| Crystal | Case | Theory | Remark | Fermi level, counted upwards from the conduction band minimum, at which the ion takes two electrons and parts into a neutral O vacancy and a distant ion (charge +1) [eV] |
|---|---|---|---|---|
| Cl on O's site in amorphous InGaZnO4 of low density (4.75 g/cm³) | at an O site originally bonded to Ga at 1.80 Å, Zn at 1.91 Å, Zn at 2.10 Å | DD-PBE0 | a learned potential made the glass; not checked against measurements; one site in one model | -0.41 |